Calculated properties

With r2SCAN, we obtain for Ra₆Bi₂O₁₁ (space group C2/c, monoclinic) an E_form of -2.2 eV per atom.

Calculations on anti-K2NiF4-type Ca₄Sb₂O with HSE06 yield a calculated band gap Eg of 1.5 eV.

Calculations on the (210) RhPdSn surface (space group Pnma, orthorhombic) with r2SCAN yield a WF of 4.6 eV.

With r2SCAN+U, we obtain for Fe₃AsO₆ (space group R3̄, rhombohedral) a cell volume per atom of 14 Å³ per atom.

With r2SCAN+rVV10, we obtain for Cr2Te2O9 (space group C2/c) a max. atomic moment of 2.19 μB, a saturation magnetization of 0.00 T, an absolute spin polarisation at the Fermi level of 0.00 % and an energy by which FM order is favored over the best competing order of -7.6 meV per magnetic atom.

Calculations on the (0001) WFe surface (space group P6₃/mmc, hexagonal) with r2SCAN yield an E_surf of 2.9 J/m2.

With diffusion Monte Carlo on cohesion (with LDA's fixed nodes, against r2SCAN), we obtain for SiB₂O₅ (space group Pbam, orthorhombic) a DMC correction to the cohesive energy of -0.01 eV per atom.

With r2SCAN, we obtain for Mg₂Ti₃ (space group C2/m, monoclinic) a magnetic moment of 0.0 μB/atom.

Calculations on the (111) surface of Cd2Ta2O7 (space group Fd-3m) with r2SCAN (remark: may be polar) yield an E_surf of 2.0 J/m2.

Calculations on CoTi₂Te₅ (space group P3̄m1, trigonal) with r2SCAN+rVV10 yield a cell volume per atom of 26 Å³ per atom.

Calculations on Ni2WO6 (space group P-1) with r2SCAN+U (remark: the magnetic order is undecided) yield a max. atomic moment of 1.70 μB, a saturation magnetization of 0.12 T, an absolute spin polarisation at the Fermi level of 100 % and an energy by which FM order is favored over the best competing order of 0.0 meV per magnetic atom.

Calculations on Mg5Mn3O8 (space group R-3m) (u: 6.6, double counting: following, bands: pbesol, kelvin: 600) with PBEsol+DMFT at 600 K with U = 6.6 eV, paramagnetic yield a DMFT gap in the paramagnetic phase of 4.2 eV, a maximum persistent local moment μ_loc (one Cartesian component, paramagnetic DMFT) of 4.84 μB and a largest instantaneous local magnetic moment along one axis from DMFT of 4.86 μB.

With r2SCAN, we obtain for TiCu₃Au₂ (space group P1̄, triclinic) a cell volume per atom of 14 Å³ per atom.

With r2SCAN, we obtain for In2IrO5 (space group P2/m) a D_calc of 7.90 g/cm3, a formation energy ΔEcp relative to the most competing phases of 141 meV atom⁻¹, a cohesive energy of the solid of 4.64 eV per atom and a DOS at the Fermi level of 0.07 per eV per atom.

Calculations on Al₃P₃N₈ (space group P4₃32, cubic) with HSE06 yield a calculated Eg^dir of 4.28 eV, a D_calc of 4.13 g/cm3 and a formation energy ΔEcp relative to the most competing phases of 118 meV atom⁻¹.

With r2SCAN, we obtain for tetragonal rutile VO₂ a largest transfer integral within the frontier d-band manifold of 0.542 eV, a frontier d-level spread of 3.06 eV, a bandwidth W of the frontier d states of 6.07 eV and a dimensionality of the strong-hopping network of 3.